| Crystal | Space group | Case | Functional | Remark | Result |
|---|---|---|---|---|---|
| AuAgCu2 | Pmmm, no. 47 | neutral Cu on the Ag site, 32-atom host supercell | r2SCAN+SOC | - | DOS near EF (about ±0.4 eV) 0.270 states/eV per atom |
| CaCu11Si | P-1, no. 2 | - | r2SCAN+D4 | - | DOS near EF (about ±0.4 eV) 0.303 states/eV per atom |
| LaTiGe3 | P63/mmc, no. 194 | neutral Ge vacancy defect, 30-atom host supercell | optB88-vdW | - | DOS near EF (about ±0.4 eV) 0.442 states/eV per atom |
| Ca2Pd4Ga3Sb | P-4m2, no. 115 | neutral Ca on the Pd site (site 1 of 3), 30-atom host supercell | r2SCAN+SOC | - | DOS near EF (about ±0.4 eV) 0.419 states/eV per atom |
| Sr2Pt4NiGe3 | P-4m2, no. 115 | Ga dopant on a Pt site (site 2 of 3), dopant: Ga, 25% | HISS | - | DOS near EF (about ±0.4 eV) 0.424 states/eV per atom |
| Mg4Au2Zn | R-3m, no. 166 | Sn dopant on a Zn site, 1/7 substitution | LDA | - | DOS near EF (about ±0.4 eV) 0.302 states/eV per atom |
| Ge6Si5C3 | Cm, no. 8 | neutral Ge self-interstitial, 28-atom host supercell | BEEF-vdW | - | DOS near EF (about ±0.4 eV) 0.124 states/eV per atom |
| Ta2WN3 | P3, no. 143 | Sb dopant on a W site, 1/6 substitution | r2SCAN | - | DOS near EF (about ±0.4 eV) 0.286 states/eV per atom |
| YIn2SnSe4 | P2/m | - | HSE06 | - | DOS near EF (about ±0.4 eV) 0.262 states/eV per atom |
| Ta2Nb2CrC5 | R-3m, no. 166 | - | r2SCAN | - | DOS near EF (about ±0.4 eV) 0.293 states/eV per atom; spin polarization near the Fermi level -0.16 %; highest spin moment of any atom 2.264 Bohr magnetons |
| Fe3CoPtNi3 | P4mm, no. 99 | - | r2SCAN | - | DOS near EF (about ±0.4 eV) 0.745 states/eV per atom; spin polarization near the Fermi level -57.37 %; highest spin moment of any atom 3.054 Bohr magnetons |
| WMo3P6As2 | Cm, no. 8 | Ge dopant on a P site (site 2 of 6), 1/18 substitution | HSE06 | - | DOS near EF (about ±0.4 eV) 0.156 states/eV per atom |
| LaZrAs | P4/nmm | neutral Zr vacancy, 24-atom cell | PBEsol | - | DOS near EF (about ±0.4 eV) 0.998 states/eV per atom |
| ScAg8Zn4 | C2/m, no. 12 | - | HSE06 | - | DOS near EF (about ±0.4 eV) 0.358 states/eV per atom |
| CaMg5InGa | C2/c, no. 15 | - | AM05 | - | DOS near EF (about ±0.4 eV) 0.353 states/eV per atom |
| Nb2MoZn | P4/mmm, no. 123 | Cu dopant on a Zn site, dopant: Cu, 25% | r2SCAN+SOC | - | DOS near EF (about ±0.4 eV) 0.567 states/eV per atom |
| GdMnSi | P4/nmm, no. 129 | As dopant on a Si site, 1/8 substitution | r2SCAN | - | DOS near EF (about ±0.4 eV) 0.700 states/eV per atom; spin polarization near the Fermi level -32.87 %; net magnetic moment of the simulation cell (spin only) 91.36 Bohr magnetons; highest spin moment of any atom 7.372 Bohr magnetons |
| Si7C3 | I-4m2 | neutral Si vacancy (site 2 of 4), 50-atom cell | HSE06 | - | DOS near EF (about ±0.4 eV) 0.029 states/eV per atom |
| 6R-tantalum diselenide | - | P dopant on a Se site (site 1 of 4), 1/16 substitution | rev-vdW-DF2 | doubtful: the cells may differ in a second way, such as a distortion that only some of them made, so their differences needn't come from the stated change | DOS near EF (about ±0.4 eV) 0.521 states/eV per atom |
| LaMn2Al2C | P4/mmm | neutral Al interstitial, 24-atom cell | LDA | - | DOS near EF (about ±0.4 eV) 0.664 states/eV per atom; spin polarization near the Fermi level -5.81 %; net magnetic moment of the simulation cell (spin only) 5.873 Bohr magnetons; highest spin moment of any atom 1.437 Bohr magnetons |
| ScTiN | Pnma, no. 62 | neutral Sc on the Ti site, 24-atom host supercell | PBEsol | - | DOS near EF (about ±0.4 eV) 0.780 states/eV per atom |
| Y5AgZn2 | Fmmm | Ca substituting for Y (15-fold site), 1 in 20 | HSE12 | - | DOS near EF (about ±0.4 eV) 0.727 states/eV per atom |
| TiAu8 | I4/mmm, no. 139 | neutral Au vacancy defect (next to 11 Au and 1 Ti), 27-atom host supercell | SOGGA11 | - | DOS near EF (about ±0.4 eV) 0.692 states/eV per atom |
| Pt | I4/mmm | Be substituting for Pt, 1 in 36 | PBEsol | - | DOS near EF (about ±0.4 eV) 1.364 states/eV per atom |
| ScZrPd6 | P4/mmm, no. 123 | neutral Zr on the Pd site (next to 8 Pd and 4 Sc), 32-atom host supercell | r2SCAN | doubtful | DOS near EF (about ±0.4 eV) 0.348 states/eV per atom |
| ScPdSn | P-62c, no. 190 | Cd dopant on a Pd site (10-fold site), 1/12 substitution | HSE06 | doubtful | DOS near EF (about ±0.4 eV) 0.223 states/eV per atom |
| Ti2Pt2Cu2InAl | P-4m2, no. 115 | Nb dopant on a Ti site (14-fold site), 1/8 substitution | r2SCAN | - | DOS near EF (about ±0.4 eV) 0.362 states/eV per atom |
| YCuSi | Pmmm, no. 47 | Ge dopant on a Si site, 1/8 substitution | HSE06 | - | DOS near EF (about ±0.4 eV) 0.354 states/eV per atom |
| Nb2Pd9In | P4/mmm, no. 123 | Zn dopant on a Pd site (site 4 of 4), 1/18 substitution | PBEsol | - | DOS near EF (about ±0.4 eV) 0.769 states/eV per atom |
| Au3Sb2 | Ibam | P substituting for Sb, 25% P | vdW-DF-cx | - | DOS near EF (about ±0.4 eV) 0.417 states/eV per atom |
| Pd5Cu5B2 | F-43m, no. 216 | - | PBEsol+U | - | DOS near EF (about ±0.4 eV) 0.282 states/eV per atom |
| Ir2YO6 | P-31m, no. 162 | - | HISS | doubtful: this method may have relaxed the cell to another structure than the given one | DOS near EF (about ±0.4 eV) 0.077 states/eV per atom; spin polarization near the Fermi level -99.91 % |